Relaxed structures from a DFT study of these cases:
- an N vacancy with added F near the interface of Si3N4 on the polar faces of GaN
- an N vacancy near the interface of Si3N4 on the polar faces of GaN

They can include metastable forms and reference structures, such as a clean host or a free molecule. Learned potentials proposed many of the starting structures, and made any amorphous part.

A periodic cell (FGa75H21N145Si50, charge +3, net moment 1 μB), relaxed in r2SCAN:
292
Lattice="11.4786 0 0 -0.4415 11.4701 0 -0.2932 -0.2245 23.9293" pbc="T T T"
H 7.187 10.4 0.006
N 10.09 1.234 0.379
N 0.063 6.61 0.542
N 6.665 2.057 0.623
N 9.183 4.426 0.661
N 1.69 0.471 0.769
N 0.77 3.521 0.762
N 6.209 5.06 0.81
N 3.098 5.784 0.817
N 2.162 8.849 0.828
N 10.549 9.665 0.761
N 4.274 11.047 0.795
N 4.043 2.698 0.904
N 8.337 7.421 0.918
N 5.273 8.105 0.895
N 7.381 10.478 0.993
Ga 8.656 2.529 1.144
Ga 0.374 1.659 1.35
Ga 2.67 4.052 1.328
Ga 10.172 7.869 1.348
Ga 9.215 10.969 1.31
Ga 3.368 0.927 1.448
Ga 10.976 4.873 1.426
Ga 4.77 6.306 1.421
Ga 1.811 7.013 1.373
Ga 0.858 10.208 1.362
Ga 6.446 0.279 1.469
Ga 7.907 5.645 1.497
Ga 3.899 9.314 1.53
Ga 7.001 8.66 1.551
Ga 5.711 3.396 1.713
N 8.727 2.499 3.156
N 0.336 1.741 3.304
N 2.584 3.99 3.317
N 10.971 4.82 3.321
N 1.703 7.081 3.342
N 10.125 7.856 3.3
N 0.821 10.135 3.331
N 9.21 10.941 3.274
N 6.517 0.234 3.387
N 3.46 0.954 3.399
N 7.895 5.579 3.398
N 4.823 6.326 3.386
N 3.906 9.367 3.431
N 5.684 3.305 3.55
N 7.003 8.631 3.451
Ga 1.671 0.451 3.992
Ga 10.067 1.244 3.953
Ga 7.02 1.989 4.037
Ga 0.826 3.507 3.968
Ga 9.206 4.261 3.96
Ga 3.029 5.788 3.97
Ga -0.044 6.6 4.012
Ga 8.371 7.37 4.027
Ga 2.113 8.86 4.024
Ga 10.54 9.659 3.967
Ga 7.448 10.439 4.005
Ga 3.869 2.735 4.053
Ga 6.13 5.108 4.105
Ga 5.231 8.095 4.071
Ga 4.322 11.165 4.067
N 10.083 1.232 5.916
N 0.817 3.507 5.923
N 9.213 4.262 5.907
N 3.025 5.795 5.935
N 10.529 9.653 5.92
N 7.447 10.419 5.947
N 1.683 0.457 5.953
N 7.013 1.981 5.966
N 3.896 2.743 5.989
N 6.124 5.053 6.014
N -0.066 6.578 5.951
N 8.349 7.353 5.958
N 5.227 8.097 5.997
N 2.124 8.872 5.966
N 4.34 11.163 6
Ga 6.555 0.199 6.619
Ga 3.439 0.963 6.63
Ga 0.374 1.732 6.606
Ga 8.772 2.491 6.601
Ga 5.67 3.25 6.605
Ga 2.572 4.023 6.608
Ga 10.983 4.781 6.573
Ga 7.905 5.56 6.577
Ga 4.774 6.309 6.621
Ga 1.714 7.078 6.588
Ga 10.11 7.883 6.598
Ga 7.005 8.627 6.582
Ga 3.89 9.37 6.613
Ga 0.806 10.15 6.62
Ga 9.214 10.916 6.595
N 8.764 2.49 8.543
N 10.994 4.781 8.527
N 7.89 5.56 8.507
N 1.72 7.078 8.532
N 10.114 7.9 8.544
N 6.998 8.621 8.521
N 6.546 0.185 8.569
N 3.445 0.96 8.581
N 0.387 1.721 8.582
N 5.668 3.231 8.553
N 2.576 4.011 8.565
N 4.784 6.284 8.563
N 3.891 9.35 8.551
N 0.818 10.144 8.588
N 9.216 10.906 8.555
Ga 9.211 4.293 9.128
Ga -0.054 6.592 9.128
Ga 8.34 7.351 9.12
Ga 5.235 8.08 9.143
Ga 10.09 1.218 9.193
Ga 6.997 1.969 9.187
Ga 3.899 2.74 9.211
Ga 0.827 3.504 9.229
Ga 6.134 5.014 9.153
Ga 3.011 5.792 9.201
Ga 2.133 8.851 9.215
Ga 7.449 10.389 9.184
Ga 4.316 11.132 9.178
Ga 1.704 0.437 9.279
Ga 10.546 9.674 9.272
N 8.347 7.366 11.036
N 10.07 1.229 11.135
N 9.201 4.325 11.051
N 6.146 4.974 11.111
N -0.058 6.621 11.052
N 5.246 8.032 11.083
N 4.28 11.078 11.115
N 6.997 1.943 11.158
N 3.904 2.739 11.181
N 0.83 3.513 11.24
N 3.008 5.782 11.164
N 2.146 8.817 11.177
N 7.436 10.379 11.152
N 1.722 0.418 11.272
N 10.557 9.729 11.309
Ga 10.959 4.857 11.642
Ga 6.484 0.134 11.706
Ga 8.778 2.548 11.692
Ga 7.879 5.612 11.704
Ga 4.806 6.238 11.695
Ga 10.093 7.887 11.721
Ga 7.001 8.576 11.698
Ga 3.931 9.268 11.743
Ga 5.682 3.205 11.756
Ga 1.671 7.041 11.804
Ga 3.498 0.939 11.86
Ga 0.351 1.696 11.853
Ga 2.609 4.022 11.87
Ga 9.133 10.984 11.856
Ga 0.924 10.089 11.991
H 3.812 1.116 13.45
H 0.214 1.529 13.398
N 6.115 -0.051 13.541
N 8.93 2.931 13.55
N 10.781 5.181 13.577
N 8.066 5.758 13.63
N 4.995 6.077 13.611
N 9.999 7.798 13.624
N 6.977 8.262 13.593
N 1.42 7.071 13.744
N 4.054 8.652 13.747
N 3.003 4.23 13.843
N 9.034 -0.034 13.928
N 5.601 3.108 13.885
H -0.028 4.515 13.985
N 1.563 9.773 13.96
H 6.588 3.333 14.075
Si 9.136 4.552 14.074
Si 8.4 7.4 14.141
H 4.259 9.593 14.119
Si 5.49 7.601 14.195
Si -0.223 6.809 14.254
H 0.462 2.663 14.434
Si 4.651 4.619 14.396
Si 2.388 8.305 14.485
H 9.338 10.94 14.468
Si 5.617 1.283 14.551
Si 6.973 11.13 14.612
Si 8.835 1.682 14.697
N 0.551 3.396 15.147
Si 0.91 10.578 15.247
N 7.26 1.332 15.278
Si 2.146 3.915 15.328
N 1.538 0.792 15.513
N 9.195 4.315 15.746
N 10.685 10.631 15.668
N 4.656 0.454 15.896
N 10.101 1.82 15.895
N 3.34 2.753 15.867
N 5.686 7.614 15.907
N 8.47 7.835 15.851
N 6.586 10.139 15.929
N -0.376 6.767 16.007
N 4.752 4.806 16.119
Si 10.602 3.446 16.16
N 2.802 8.015 16.182
Si -0.099 0.791 16.258
Si 3.036 1.152 16.277
H 9.043 5.115 16.347
N 1.972 5.251 16.422
Si 7.034 8.549 16.436
Si 9.814 7.568 16.879
Si 4.377 7.908 16.907
N 1.305 10.029 16.902
Si 5.268 10.839 16.906
Si 4.575 3.324 17.001
H 6.425 2.015 17.072
Si 3.471 5.374 17.223
Si 0.499 5.744 17.152
Si -0.351 10.183 17.285
N 4.247 9.559 17.535
N 11.084 4.187 17.602
Si 2.513 9.15 17.604
N 5.706 2.326 17.735
H 6.804 6.045 17.84
N 10.326 8.893 17.92
N -0.136 0.309 17.995
N 2.652 1.33 17.956
N 9.41 6.422 18.079
N 4.072 6.675 18.118
N 6.839 0.08 18.172
N 3.515 3.966 18.207
N 7.065 8.715 18.151
H 2.038 0.6 18.295
H 8.726 2.151 18.492
N 0.615 6.723 18.594
Si 7.935 5.998 18.78
Si 7.347 10.305 18.859
N 9.582 2.186 19.043
Si 2.733 2.696 18.983
Si 10.039 3.869 19.012
Si 5.934 1.233 19.16
Si 10.269 0.65 19.33
N 8.352 4.423 19.303
N 2.115 8.835 19.348
Si 10.573 6.485 19.364
N 8.953 10.621 19.442
Si 10.115 9.27 19.61
Si 6.489 8.086 19.721
Si 4.279 6.241 19.837
Si 1.616 7.245 19.938
N 4.959 -0.058 19.989
N 1.32 2.979 20.009
N 10.926 4.934 20.061
N 3.805 2.331 20.245
N 5.423 4.876 20.2
N 2.556 5.809 20.269
N 7.516 6.847 20.253
N 9.928 7.753 20.309
N 4.884 7.882 20.288
N 6.615 9.724 20.309
N 6.451 2.443 20.377
Si 7.139 4.04 20.417
N 2.152 0.325 20.642
Si 1.119 4.636 20.59
N -0.023 9.884 20.568
Si 1.719 10.041 20.603
Si 4.961 3.341 20.826
Si 4.772 9.696 20.798
Si 3.803 0.77 20.904
Si 0.974 1.509 20.855
N 10.874 0.919 21.046
H -0.42 10.639 21.13
Si 8.724 7.373 21.46
H 0.171 8.183 21.524
N 0.737 7.334 21.565
N 3.125 9.855 21.695
H 7.497 0.882 21.831
Si 7.239 10.039 21.912
N 8.286 0.268 22.062
N 7.429 4.368 22.139
N 0.783 4.75 22.309
N 8.245 8.748 22.313
N 9.601 6.043 22.361
N 5.527 10.01 22.419
N 4.286 0.869 22.545
Si 9.699 1.23 22.452
F 1.188 2.119 22.48
N 10.024 3.025 22.464
N 4.873 3.545 22.523
H 5.534 6.169 22.582
Si -0.116 6.224 22.662
Si 8.976 4.455 22.821
Si 0.147 3.389 23.036
Si 5.934 4.808 22.977
Si 4.069 10.694 22.985
Si 4.815 2.15 23.488
H 1.949 8.613 23.737
H 10.175 9.412 23.67
H 7.988 7.348 23.835
H 5.003 7.946 23.805

A periodic cell (FGa75H21N145Si50, charge +4), relaxed in r2SCAN:
292
Lattice="11.4786 0 0 -0.4415 11.4701 0 -0.2932 -0.2245 23.9293" pbc="T T T"
H 7.189 10.406 0.006
N 10.09 1.233 0.38
N 0.06 6.609 0.541
N 6.663 2.056 0.621
N 9.182 4.424 0.661
N 1.689 0.472 0.786
N 0.769 3.519 0.765
N 6.207 5.059 0.806
N 2.163 8.849 0.827
N 10.548 9.665 0.76
N 4.274 11.046 0.797
N 4.042 2.696 0.903
N 3.092 5.778 0.869
N 8.334 7.421 0.915
N 5.272 8.106 0.892
N 7.381 10.479 0.994
Ga 8.656 2.528 1.146
Ga 2.66 4.025 1.335
Ga 10.166 7.871 1.349
Ga 9.214 10.969 1.313
Ga 0.365 1.66 1.354
Ga 10.971 4.873 1.427
Ga 4.79 6.31 1.425
Ga 1.792 7.027 1.382
Ga 0.855 10.204 1.365
Ga 6.448 0.279 1.471
Ga 3.374 0.924 1.453
Ga 7.908 5.644 1.495
Ga 3.9 9.314 1.532
Ga 7.002 8.662 1.55
Ga 5.713 3.393 1.713
N 8.728 2.5 3.157
N 0.337 1.742 3.306
N 2.585 3.994 3.318
N 10.972 4.821 3.321
N 1.704 7.082 3.343
N 10.126 7.858 3.299
N 0.822 10.138 3.332
N 9.212 10.942 3.276
N 6.518 0.236 3.388
N 3.46 0.956 3.401
N 7.895 5.58 3.396
N 4.821 6.327 3.383
N 7.004 8.633 3.45
N 3.907 9.369 3.431
N 5.684 3.306 3.549
Ga 1.672 0.453 3.996
Ga 10.067 1.245 3.956
Ga 7.022 1.99 4.038
Ga 0.823 3.508 3.971
Ga 9.205 4.263 3.961
Ga 3.03 5.79 3.976
Ga -0.048 6.602 4.014
Ga 8.371 7.372 4.027
Ga 2.116 8.865 4.027
Ga 10.54 9.661 3.969
Ga 7.45 10.441 4.006
Ga 3.873 2.736 4.055
Ga 6.133 5.108 4.104
Ga 5.234 8.1 4.071
Ga 4.325 11.167 4.07
N 10.087 1.236 5.917
N 0.822 3.511 5.924
N 9.216 4.266 5.907
N 3.028 5.799 5.936
N 10.533 9.657 5.921
N 7.45 10.423 5.948
N 1.686 0.461 5.956
N 7.015 1.986 5.967
N 3.897 2.747 5.99
N 6.126 5.057 6.012
N -0.063 6.582 5.951
N 8.352 7.356 5.957
N 5.229 8.101 5.995
N 2.126 8.876 5.967
N 4.342 11.168 6.002
Ga 6.559 0.203 6.619
Ga 3.442 0.968 6.632
Ga 0.377 1.736 6.609
Ga 8.775 2.496 6.601
Ga 5.673 3.254 6.605
Ga 2.575 4.028 6.611
Ga 10.986 4.784 6.573
Ga 7.908 5.564 6.575
Ga 4.778 6.314 6.621
Ga 1.715 7.082 6.589
Ga 10.113 7.887 6.597
Ga 7.009 8.63 6.58
Ga 3.893 9.374 6.613
Ga 0.808 10.155 6.623
Ga 9.218 10.92 6.594
N 8.768 2.495 8.543
N 11 4.785 8.528
N 7.896 5.566 8.506
N 1.724 7.084 8.531
N 10.118 7.905 8.544
N 7.003 8.626 8.518
N 6.551 0.19 8.57
N 3.45 0.969 8.586
N 0.394 1.728 8.585
N 5.671 3.236 8.552
N 2.581 4.019 8.566
N 4.789 6.291 8.561
N 3.896 9.357 8.552
N 0.824 10.153 8.593
N 9.222 10.912 8.555
Ga 9.217 4.298 9.125
Ga 6.138 5.02 9.148
Ga -0.049 6.597 9.126
Ga 8.344 7.358 9.115
Ga 5.241 8.086 9.139
Ga 10.095 1.224 9.192
Ga 7 1.976 9.185
Ga 3.903 2.752 9.216
Ga 0.835 3.51 9.235
Ga 3.016 5.8 9.2
Ga 2.137 8.856 9.213
Ga 7.456 10.393 9.178
Ga 4.322 11.138 9.171
Ga 1.71 0.446 9.281
Ga 10.55 9.68 9.269
N 8.353 7.375 11.034
N 10.078 1.236 11.135
N 9.208 4.331 11.051
N 6.154 4.981 11.105
N -0.053 6.627 11.052
N 5.253 8.04 11.081
N 7.445 10.383 11.146
N 4.285 11.086 11.116
N 7.002 1.949 11.157
N 3.908 2.754 11.189
N 0.838 3.521 11.244
N 3.016 5.793 11.159
N 2.151 8.825 11.177
N 1.736 0.431 11.286
N 10.563 9.737 11.313
Ga 10.966 4.861 11.639
Ga 6.496 0.138 11.689
Ga 8.783 2.554 11.687
Ga 7.884 5.618 11.689
Ga 4.814 6.243 11.689
Ga 10.1 7.893 11.712
Ga 7.007 8.584 11.695
Ga 3.936 9.271 11.736
Ga 3.516 0.959 11.84
Ga 5.691 3.216 11.763
Ga 1.679 7.045 11.796
Ga 0.356 1.709 11.859
Ga 2.611 4.043 11.903
Ga 9.138 10.992 11.852
Ga 0.93 10.099 11.986
H 0.21 1.523 13.401
N 6.116 -0.068 13.525
H 3.934 1.155 13.472
N 8.928 2.936 13.546
N 10.787 5.183 13.577
N 8.08 5.772 13.621
N 5.029 6.073 13.605
N 9.997 7.788 13.62
N 6.979 8.275 13.596
N 1.413 7.094 13.738
N 4.058 8.65 13.746
N 2.987 4.26 13.832
N 9.025 -0.031 13.928
N 5.596 3.116 13.872
H -0.024 4.512 13.984
N 1.568 9.781 13.962
H 6.575 3.331 14.095
Si 9.144 4.553 14.073
Si 8.395 7.415 14.146
H 4.265 9.59 14.121
Si 5.496 7.602 14.193
Si -0.217 6.804 14.259
H 0.455 2.655 14.434
Si 4.62 4.612 14.377
Si 5.541 1.272 14.502
Si 2.391 8.313 14.474
H 9.331 10.944 14.465
Si 6.963 11.13 14.607
Si 8.822 1.683 14.688
N 0.55 3.387 15.147
N 7.226 1.328 15.239
Si 2.157 3.906 15.297
Si 0.901 10.574 15.252
N 1.527 0.785 15.52
N 9.196 4.319 15.744
N 10.675 10.623 15.667
N 4.638 0.43 15.891
N 10.083 1.817 15.894
N 3.337 2.735 15.878
N 5.689 7.61 15.907
N 8.472 7.842 15.852
N 6.574 10.137 15.924
N -0.374 6.766 16.01
N 4.738 4.798 16.11
Si 10.601 3.441 16.157
N 2.808 8.014 16.177
Si -0.115 0.786 16.256
Si 3.022 1.144 16.29
H 9.044 5.115 16.348
N 1.968 5.242 16.417
Si 7.033 8.549 16.439
Si 9.815 7.565 16.883
Si 4.38 7.889 16.912
N 1.295 10.015 16.902
Si 5.263 10.841 16.902
Si 4.562 3.314 16.993
H 6.404 1.993 17.062
Si 3.465 5.36 17.221
Si 0.499 5.733 17.152
Si -0.361 10.179 17.286
N 4.234 9.551 17.523
N 11.078 4.181 17.603
Si 2.5 9.142 17.615
N 5.686 2.3 17.727
H 6.803 6.041 17.84
N 10.321 8.887 17.924
N -0.145 0.304 17.993
N 2.635 1.314 17.968
N 9.409 6.417 18.078
N 4.064 6.666 18.116
N 6.83 0.07 18.17
N 3.514 3.961 18.213
N 7.057 8.713 18.151
H 1.993 0.605 18.297
H 8.719 2.147 18.502
N 0.615 6.716 18.595
Si 7.933 5.991 18.779
Si 7.342 10.3 18.864
N 9.579 2.18 19.048
Si 2.73 2.689 18.985
Si 10.037 3.861 19.013
Si 5.924 1.224 19.162
Si 10.265 0.645 19.334
N 8.353 4.419 19.303
Si 10.572 6.481 19.365
N 2.113 8.828 19.352
N 8.949 10.616 19.445
Si 10.111 9.266 19.614
Si 6.488 8.08 19.724
Si 4.278 6.231 19.836
Si 1.615 7.237 19.942
N 4.954 -0.073 19.99
N 1.323 2.973 20.018
N 10.931 4.929 20.06
N 3.811 2.318 20.237
N 5.424 4.87 20.197
N 2.556 5.803 20.272
N 7.516 6.842 20.252
N 9.927 7.746 20.311
N 4.881 7.875 20.283
N 6.613 9.716 20.313
N 6.45 2.438 20.37
Si 7.139 4.032 20.416
Si 1.123 4.629 20.594
N -0.026 9.878 20.569
Si 1.716 10.036 20.61
N 2.15 0.318 20.65
Si 4.959 3.335 20.821
Si 4.77 9.686 20.804
Si 3.802 0.761 20.906
Si 0.972 1.503 20.862
N 10.872 0.912 21.049
H -0.423 10.634 21.131
Si 8.723 7.367 21.463
H 0.171 8.18 21.525
N 0.736 7.33 21.566
N 3.122 9.846 21.699
H 7.493 0.875 21.84
Si 7.239 10.033 21.915
N 8.285 0.262 22.066
N 7.428 4.361 22.137
N 0.787 4.748 22.314
N 8.246 8.742 22.315
N 9.601 6.036 22.359
N 5.526 10.001 22.423
N 4.287 0.863 22.545
Si 9.697 1.225 22.453
F 1.185 2.112 22.487
N 10.025 3.021 22.464
N 4.869 3.541 22.519
H 5.53 6.165 22.578
Si -0.12 6.221 22.662
Si 8.975 4.449 22.821
Si 0.144 3.385 23.037
Si 5.934 4.804 22.972
Si 4.07 10.69 22.988
Si 4.817 2.146 23.486
H 1.948 8.614 23.736
H 10.173 9.412 23.669
H 7.986 7.35 23.833
H 5.006 7.949 23.802

A periodic cell (FGa75H21N145Si50), relaxed in r2SCAN:
292
Lattice="11.4786 0 0 -0.4415 11.4701 0 -0.2932 -0.2245 23.9293" pbc="T T T"
N 10.587 0.864 0.031
H 7.188 10.366 0
N 6.411 2.022 0.51
N 0.067 6.598 0.544
N 9.199 4.476 0.684
N 1.817 0.413 0.837
N 0.748 3.507 0.761
N 6.194 5.049 0.83
N 10.574 9.621 0.823
N 4.309 11.03 0.803
N 3.925 2.733 0.919
N 3.09 5.787 0.851
N 8.33 7.417 0.944
N 5.287 8.097 0.92
N 2.184 8.834 0.852
N 7.409 10.469 0.979
Ga 9.246 11.062 1.224
Ga 0.443 1.587 1.254
Ga 8.703 2.351 1.318
Ga 2.611 4.06 1.341
Ga 6.51 0.335 1.422
Ga 10.945 4.852 1.438
Ga 4.771 6.297 1.437
Ga 1.802 7.015 1.379
Ga 10.17 7.849 1.362
Ga 0.873 10.188 1.385
Ga 3.441 0.919 1.502
Ga 7.911 5.625 1.511
Ga 3.918 9.319 1.538
Ga 7.02 8.675 1.562
Ga 5.683 3.354 1.684
N 0.345 1.739 3.273
N 2.57 4.011 3.347
N 10.976 4.842 3.347
N 10.128 7.864 3.326
N 9.231 10.975 3.264
N 6.538 0.271 3.38
N 3.489 0.971 3.45
N 7.895 5.61 3.427
N 4.825 6.341 3.408
N 1.707 7.101 3.36
N 3.919 9.385 3.447
N 0.834 10.14 3.365
N 8.74 2.588 3.462
N 5.678 3.317 3.541
N 7.011 8.663 3.469
Ga 1.678 0.469 3.977
Ga 10.074 1.279 3.974
Ga 0.811 3.504 3.962
Ga 3.027 5.803 3.975
Ga -0.037 6.615 4.024
Ga 8.37 7.395 4.036
Ga 2.126 8.877 4.035
Ga 10.536 9.685 3.955
Ga 7.473 10.485 3.984
Ga 7.025 2.022 4.09
Ga 3.873 2.763 4.059
Ga 9.214 4.321 4.052
Ga 6.136 5.112 4.102
Ga 5.244 8.113 4.076
Ga 4.361 11.184 4.072
N 0.815 3.523 5.938
N 10.534 9.672 5.931
N 1.692 0.478 5.96
N 10.104 1.246 5.964
N 6.996 2.002 6.028
N 3.899 2.769 6.005
N 9.227 4.325 6.002
N 6.128 5.071 6.025
N 3.028 5.817 5.95
N -0.056 6.602 5.972
N 8.351 7.382 5.978
N 5.236 8.118 6.009
N 2.135 8.893 5.984
N 7.456 10.449 5.952
N 4.355 11.179 6.016
Ga 6.563 0.218 6.639
Ga 3.448 0.983 6.627
Ga 0.384 1.749 6.624
Ga 8.779 2.52 6.598
Ga 5.666 3.274 6.63
Ga 2.57 4.042 6.612
Ga 11 4.809 6.607
Ga 7.9 5.597 6.609
Ga 4.78 6.328 6.623
Ga 1.721 7.101 6.597
Ga 10.117 7.905 6.604
Ga 7.013 8.66 6.584
Ga 3.899 9.391 6.62
Ga 0.811 10.174 6.618
Ga 9.223 10.937 6.606
N 7.885 5.59 8.539
N 1.723 7.102 8.542
N 7.002 8.646 8.531
N 6.551 0.202 8.593
N 3.451 0.981 8.587
N 0.397 1.742 8.606
N 8.767 2.512 8.558
N 5.666 3.257 8.577
N 2.579 4.033 8.572
N 11.007 4.804 8.561
N 4.787 6.308 8.568
N 10.118 7.921 8.559
N 3.896 9.372 8.562
N 0.823 10.166 8.598
N 9.219 10.922 8.575
Ga 9.214 4.316 9.135
Ga -0.047 6.616 9.145
Ga 8.343 7.379 9.135
Ga 10.093 1.24 9.199
Ga 6.999 1.993 9.197
Ga 3.897 2.764 9.229
Ga 6.131 5.038 9.173
Ga 3.014 5.814 9.21
Ga 5.24 8.101 9.15
Ga 2.138 8.873 9.223
Ga 7.453 10.41 9.201
Ga 4.319 11.154 9.188
Ga 1.713 0.458 9.289
Ga 0.839 3.524 9.255
Ga 10.552 9.696 9.285
N 10.07 1.247 11.142
N 9.203 4.347 11.06
N 6.146 4.994 11.122
N -0.057 6.643 11.066
N 8.351 7.39 11.05
N 5.25 8.054 11.088
N 4.278 11.1 11.126
N 6.995 1.964 11.168
N 3.899 2.764 11.187
N 3.007 5.807 11.156
N 2.15 8.837 11.182
N 7.436 10.398 11.167
N 1.728 0.438 11.284
N 0.832 3.531 11.254
N 10.562 9.751 11.325
Ga 6.482 0.156 11.719
Ga 8.777 2.568 11.693
Ga 10.964 4.873 11.653
Ga 7.877 5.63 11.716
Ga 4.799 6.256 11.71
Ga 10.098 7.908 11.738
Ga 7.001 8.594 11.714
Ga 5.675 3.225 11.781
Ga 1.678 7.057 11.817
Ga 3.934 9.287 11.756
Ga 3.502 0.974 11.869
Ga 0.353 1.716 11.861
Ga 2.605 4.058 11.932
Ga 9.132 11.004 11.87
Ga 0.936 10.109 12.007
H 0.203 1.513 13.398
N 6.097 -0.041 13.548
H 3.836 1.141 13.465
N 8.933 2.943 13.547
N 10.792 5.192 13.587
N 8.081 5.77 13.635
N 5.01 6.089 13.606
N 9.999 7.814 13.637
N 6.981 8.275 13.603
N 1.403 7.116 13.742
N 4.061 8.664 13.75
N 2.959 4.255 13.808
N 9.014 -0.021 13.932
N 5.582 3.125 13.87
H -0.013 4.528 13.998
N 1.593 9.806 13.953
H 6.555 3.364 14.098
Si 9.145 4.563 14.077
Si 8.401 7.41 14.148
H 4.267 9.603 14.128
Si 5.493 7.595 14.196
Si -0.217 6.824 14.26
H 0.45 2.652 14.427
Si 4.564 4.633 14.357
Si 2.39 8.319 14.481
H 9.319 10.954 14.471
Si 5.569 1.3 14.553
Si 6.951 11.151 14.623
Si 8.817 1.697 14.696
N 0.556 3.378 15.142
Si 0.918 10.585 15.24
N 7.239 1.352 15.273
Si 2.18 3.879 15.268
N 1.534 0.793 15.51
N 10.686 10.62 15.636
N 9.2 4.309 15.745
N 4.645 0.427 15.907
N 10.094 1.814 15.876
N 3.369 2.716 15.865
N 5.681 7.621 15.908
N 8.464 7.838 15.857
N 6.582 10.149 15.935
N -0.384 6.762 16.01
N 4.716 4.81 16.093
Si -0.104 0.783 16.233
Si 10.613 3.435 16.151
N 2.797 8.016 16.176
Si 3.028 1.154 16.296
H 9.056 5.103 16.355
N 1.958 5.223 16.404
Si 7.026 8.556 16.438
Si 9.807 7.557 16.883
Si 4.368 7.899 16.909
N 1.295 10.02 16.892
Si 5.253 10.835 16.917
Si 4.551 3.319 16.982
H 6.408 2.011 17.074
Si 0.502 5.724 17.144
Si 3.451 5.364 17.204
Si -0.365 10.176 17.261
N 4.237 9.548 17.544
N 11.073 4.18 17.596
Si 2.502 9.141 17.601
N 5.696 2.335 17.736
H 6.796 6.032 17.833
N 10.32 8.886 17.91
N -0.156 0.3 17.952
N 2.63 1.32 17.964
N 9.395 6.409 18.076
N 4.052 6.667 18.11
N 6.816 0.082 18.179
N 3.514 3.976 18.21
N 7.048 8.714 18.151
H 2.083 0.569 18.355
H 8.687 2.164 18.416
N 0.602 6.708 18.587
Si 7.917 5.987 18.783
Si 7.325 10.305 18.863
N 9.546 2.183 18.962
Si 2.735 2.703 18.967
Si 10.016 3.861 18.999
Si 5.905 1.246 19.168
Si 10.248 0.658 19.274
N 8.336 4.42 19.316
N 2.09 8.825 19.339
Si 10.561 6.471 19.364
N 8.939 10.619 19.407
Si 10.097 9.267 19.604
Si 6.473 8.082 19.726
Si 4.265 6.229 19.832
Si 1.598 7.234 19.937
N 4.941 -0.067 19.989
N 1.333 2.989 19.997
N 10.914 4.917 20.05
N 3.817 2.311 20.212
N 5.41 4.872 20.201
N 7.499 6.84 20.246
N 2.542 5.807 20.272
N 9.906 7.745 20.296
N 4.867 7.875 20.283
N 6.6 9.716 20.309
N 6.435 2.444 20.388
Si 7.125 4.036 20.442
N 2.128 0.312 20.592
Si 1.106 4.627 20.596
N -0.047 9.872 20.57
Si 1.696 10.031 20.599
Si 0.96 1.508 20.807
Si 4.94 3.339 20.833
Si 4.752 9.697 20.802
Si 3.769 0.755 20.887
N 10.868 0.937 20.92
H -0.437 10.648 21.11
Si 8.711 7.354 21.465
H 0.144 8.161 21.521
N 0.713 7.314 21.556
N 3.1 9.84 21.687
H 7.524 0.879 21.881
Si 7.227 10.041 21.915
N 8.304 0.237 22.046
N 7.402 4.361 22.159
N 0.761 4.727 22.309
N 8.211 8.726 22.303
Si 9.784 1.126 22.424
F 1.154 2.092 22.446
N 9.585 6.024 22.35
N 5.5 10.031 22.408
N 4.154 0.858 22.537
N 9.999 2.989 22.466
N 4.797 3.551 22.519
H 5.504 6.14 22.602
Si -0.139 6.202 22.67
Si 8.957 4.415 22.859
Si 0.104 3.36 23.035
Si 5.903 4.777 23.001
Si 4.037 10.705 22.995
Si 4.67 2.145 23.489
H 10.237 9.425 23.732
H 5.018 7.937 23.83
H 1.962 8.612 23.761
H 7.986 7.334 23.86
